DFT results

Within B2GP-PLYP-D3(BJ)//ωB97X-D3(BJ), gaseous NbOBr2⁻ (triplet, anion of: dibromooxoniobium) (remark: the singlet is spin-contaminated, so the true gap may differ much) is found to have an Eel(S = 0) − Eel(S = 1) of 0.17 eV.